Simulation summary

Fe(NH₂OH)₂(H₂O)₄²⁺ (aq) (octahedral, quintet, ligand bound by 2 O on N, protonated at amine N ×2; ligand, in any protonation state: hydroxylamine) was studied in B3LYP-D4/C-PCM with no outer waters, where its shortest bond length from Fe to the ligand's O on N equals 2.041 Å, its longest bond length from Fe to the ligand's O on N equals 2.101 Å, its length of the shortest Fe–OH₂ bond equals 2.175 Å and its maximum Fe–O(water) bond length equals 2.274 Å.